{"formula": "fluorinated (111) surface of cubic bixbyite In2O3, 3.4 F atoms/nm²", "case": "ligand transfer F* + Hhfac → hfac* + HF, which hands hfac to a top In atom (originally bonded to 3 O and 3 F), 1.78 nm² slab cell", "xc": "r2SCAN+rVV10", "remark": "the ligand ends on another atom", "O-In distance in the product between the atoms that were meant to bond [Å]": 4.19}